TiSi3O8 (space group P3m1); DFT (LDA); ΔE_f: -3.00 eV/atom
orthorhombic NbOTe (space group #65); MACE-MPA-0 (machine-learned potential); ΔE_f: -1.28 eV/atom
In2Hf2O7 (space group C2/m); DFT (PBE) (remark: doubtful: it includes the strain energy of another functional's geometry); ΔE_f: -2.50 eV/atom
TiNbAl6 (space group P4/mmm); DFT (r2SCAN) (remark: doubtful: it includes the strain energy of another functional's geometry); ΔE_f: -0.46 eV/atom
monoclinic MnVSb2Br2 (space group #6); DFT (PBEsol); ΔE_f: -0.22 eV/atom
hexagonal Na2SeO (space group #186); DFT (PBE); ΔE_f: -0.89 eV/atom
tetragonal HfSnSe4 (space group #88); DFT (PBEsol); ΔE_f: -0.70 eV/atom
tetragonal Hf5C2N3 (space group #139); MACE-MPA-0 (machine-learned potential); ΔE_f: -1.53 eV/atom